First-principles data

Ca₂Pd₂Ge [C2/c]; HSE06; computed band-gap energy: 0.00 eV
Cr₃Pd₂ [I4/mmm]; MS-B86bl; computed band-gap energy: 0.00 eV